Crystal, Case, Functional, Remark, Result
the reaction CCCC(CF3)O* → CCCC(CF2)O* + F* on Al/Cu-terminated θ-CuAl2(101), -, rev-vdW-DF2, not checked against measurements; the surface itself rearranges, "energy change of the surface reaction, each species adsorbed on its own -1.07 eV"
CH3OH* → CH3O* + H* step on the (111) facet of Ir precovered with 1.9 hfac per nm², "1.61 nm² cell, hfac: hexafluoroacetylacetonate", r²SCAN+rVV10//rev-vdW-DF2, not checked against measurements, "energy change of the surface reaction, each species adsorbed on its own 0.41 eV"
hydrogenated a-SiCN containing 21 atom % H (Si46N32C26H28 supercell), "reaction Si-H + HCl → Si-Cl + H2 of one molecule with one Si-H bond, at one 1.5 Å bond picked as typical, with the attacked Si bonded to H at 1.50, C at 1.82, C at 1.84 and C at 1.88 Å, and the leaving H to 1 Si", rev-vdW-DF2 on r²SCAN+rVV10 geometries, the same calculation in r2SCAN+rVV10 missed its lab check on reaction energies; the glass is a bond-switching model; this glass's gap and easiest reactions may be those of defects, "reaction energy (relative to the gas-phase molecule and pristine glass, by-product in the gas phase, negative if exothermic) -0.73 eV"
"C2H5* → CH3CH* + H*, Al/Cu-terminated η2-CuAl(001), axes b < c < a", -, optB88-vdW//rev-vdW-DF2, not checked against measurements, "energy change of the surface reaction, each species adsorbed on its own 0.44 eV"
hydroxylated monoclinic-phase ZrO2(-111) at 4.5 bridging OH per nm², "reaction O-H* + AlMe2(OiPr) → O-AlMe(OiPr)* + CH4 (first ligand exchange), 1.33 nm² cell", RPBE//r²SCAN+rVV10, not checked against measurements, "reaction energy after byproduct desorption, relative to the separated reactants -2.61 eV; final-state energy with the by-product desorbed, referenced to the isolated reactants (best site found) -2.73 eV; relative energy of the adsorbed product state before desorption (separated reactants = 0) -2.51 eV; energy of desorption of the volatile reaction product -0.09 eV"
Rh(111) with 4.0 Br per nm² on its terrace, "etch step *RhBr2 + *Br → RhBr3(g) (the Rh is an adatom, and takes Br from the terrace), 0.99 nm² cell", r²SCAN+rVV10, not checked against measurements; r2SCAN+rVV10's magnetism here may be an artefact, reaction energy excluding product desorption -0.01 eV
porous carbon-doped oxide (SiCOH) with a methyl-to-silicon ratio of 2:3 (Si27C18O45H54 supercell), "reaction Si-CH3 + H2S → Si-SH + CH4 of one molecule with one Si-CH3 bond, mean over 3 typical bonds", r²SCAN on r²SCAN+rVV10 geometries, the same calculation in r2SCAN+rVV10 missed its lab check on reaction energies; the glass is a bond-switching model, "reaction energy (relative to the gas-phase molecule and pristine glass, by-product in the gas phase, negative if exothermic) -0.61 eV"
a-GaF3, "ligand transfer F* + TiCl4 → Cl* + TiFCl3, which hands Cl to a top Ga atom (originally bonded to 5 F), 1.39 nm² cell", rev-vdW-DF2//r²SCAN+rVV10, not checked against measurements; one site of one small amorphous model, "reaction energy ΔE = E(separated products) − E(separated reactants) -0.59 eV; reaction energy with products still adsorbed, relative to the separated reactants -0.94 eV; energy to desorb the gaseous product 0.35 eV"
reaction AlH(CH3)2* → AlH(CH3)* + CH3* on Al-terminated RuAl(100) precovered with 1.9 PF3 per nm², 1.07 nm² cell, rev-vdW-DF2, this method puts whole depositions too far uphill; it may split as it lands, "energy change of the surface reaction, each species adsorbed on its own 0.47 eV"
clean GaAs(110), "etch step *AsH2 + *AsH → *As + AsH3(g) (AsH3 forming from AsH2 and a neighbouring AsH; once the site has reacted with 3 HF), 1.35 nm² cell", rev-vdW-DF2//r²SCAN+rVV10, not checked against measurements; other bonds change too; the initial surface may have a lower form; the reference surface relaxed to a lower form, "reaction energy (to the separated products, at the best site found) 0.85 eV"
reaction Zr(CH3CH(CH2)CH3)Br3* + H* → ZrBr3* + CH3CH(CH3)CH3* on Al-terminated D023-ZrAl3(110), -, rev-vdW-DF2, this method puts whole depositions too far uphill, "energy change of the surface reaction, each species adsorbed on its own 0.12 eV"
surface reaction SiI3CH3_ads → SiI2CH3_ads + I_ads on tetragonal MoSi2(110) terminated by both Mo and Si atoms, -, optB88-vdW//rev-vdW-DF2, not checked against measurements, "energy change of the surface reaction, each species adsorbed on its own -0.66 eV"